Formula  Symmetry  System  Functional  Remark  Result
beta-SiC  -  vacancy on the C sublattice, most stable geometry for each charge state  HSE06  not checked against measurements  Fermi level above E_V at which the stable charge state changes between +1 and 0, for a hydrostatic volume change of -1.5% 1.764 eV; Fermi level above E_V at which the stable charge state changes between +1 and 0, for a hydrostatic volume change of +1.5% 1.802 eV; (+1/0) transition level above the valence band maximum under -2% biaxial (001) in-plane strain, for the lowest-energy orientation 1.393 eV; (+1/0) transition level above the valence band maximum under +2% biaxial (001) in-plane strain, for the lowest-energy orientation 1.549 eV; (+1/0) charge transition level above the VBM at -1% strain under uniaxial stress along [110], most favorable defect orientation 1.636 eV; (+1/0) charge transition level above the VBM at +1% strain under uniaxial stress along [110], most favorable defect orientation 1.722 eV
α-CaF₂  -  vanadium-for-Ca substitution, each chemical potential set to the energy per atom of the pure element  HSE06  a hybrid suits this metal reservoir poorly; not checked against measurements  formation energy (charge -1, Fermi level at VBM) 11.95 eV
freestanding polar orthorhombic (Pmn2_1) HfO₂ (101) slab with 6 cation layers  -  Miller indices based on a 3.4 × 5.1 × 3.8 Å unit cell, F⁻ adsorption on the positive face and F-for-O substitution on the negative face, 1 of each per 26 Å² surface cell  one-shot HSE06 on r2SCAN+rVV10 orbitals and geometries  this method missed its lab check; it may have no barrier to the lower form; only metastable; the k-mesh can miss a band edge  bulk-referenced IP on the positive side of the polarization 7.98 eV; ionization energy from the bulk VBM at the negative polar surface 7.96 eV
otherwise Cl-covered Ge(001) with a (2×1) reconstruction  -  reaction H* + H* → H2(g) (recombinative desorption) at the two atoms of one dimer (Ge-H and Sn-H), slab model with a 2.56 nm² lateral cell  r2SCAN+rVV10  the surface rearranged as it relaxed  change in activation barrier due to zero-point energy -0.08 eV; change in the reaction energy on including ZPE, with the products fully separated -0.11 eV
cubic Y₂O₃  Ia3̄  N-for-O substitution, charge +2, spin 1/2, about C1 symmetry, nucleus: Y with 6 O at 2.16 to 2.56 Å, 3.43 Å from the atom with the most spin, mean of 2 alike  HSE06  the isotropic part lacks core polarization  smallest-magnitude principal component of A(⁸⁹Y) -3.69 MHz; intermediate-magnitude principal value of the ⁸⁹Y hyperfine tensor -3.72 MHz; ⁸⁹Y HFC principal value (largest in magnitude) -5.99 MHz
F interstitial in 2:1:2 (In:Ga:Zn) amorphous In-Ga-Zn oxide  -  charge -1, as a fluoride ion, with F bonded to Zn at 2.03 Å, In at 2.26 Å, Zn at 2.48 Å  r²SCAN  a learned potential made the glass  maximum harmonic wavenumber ν̃_max of the defect atoms, host held fixed 317 cm⁻¹; Bader partial charge on that fluorine -0.80 e
gaseous RuO(OH)2  -  name: dihydroxooxoruthenium  PBE0-D3(BJ)//ωB97X-D3(BJ)  not checked against measurements  anion VDE 2.08 eV
amorphous Ga2O3  -  Ga atom (neighbours O at 1.86, 1.91, 1.91 and 1.92 Å; nearest metal Ga at 2.82 Å; 1.78 Å from the defect) at an O vacancy holding one H (charge 0; as H on metal; the missing O was bonded to 3 Ga; nearest metals Ga at 1.4 Å, Ga at 1.8 Å, Ga at 2.6 Å, Ga at 3.4 Å and Ga at 3.5 Å)  r²SCAN  a learned potential made the glass; this form is never the stable one in HSE06  site-projected s spin magnetisation (PAW sphere) 0.018 electrons; l = 1 projected spin population in the atom's PAW augmentation sphere 0.033 electrons; local d spin magnetization in the PAW sphere 0.020 electrons